CsPo (Pbam), +3% biaxial strain in the (001) plane by DFT-HSE06 => maximum distance from Po to its first-shell neighbors 2.981 Å, out-of-plane strain normal to (001) -1.126 %